We ran r2SCAN meta-GGA on B trapped at a vacancy of C in cubic VC (Fm-3m) (B in 6-fold V coordination) (remark: run without spin, though r2SCAN would give the crystal moments) and found that its shortest B-V distance is 2.12 Å and its distance of B from the nearest ideal C site (a vacated one) is 0.00 Å.